{"formula": "O vacancy near the interface of amorphous SiO2 on monolayer MoS2", "case": "6.1 Å into the amorphous SiO2 from interface 1, at a site bonded to 2 Si", "xc": "HSE06+D3(BJ)", "remark": "one site in one model; shallow levels aren't counted", "lowest-energy charge state when the Fermi level lies at the monolayer MoS2 valence-band edge [e]": 2, "lowest-energy charge state when the Fermi level is at the conduction band edge of the MoS2 monolayer [e]": 0.00}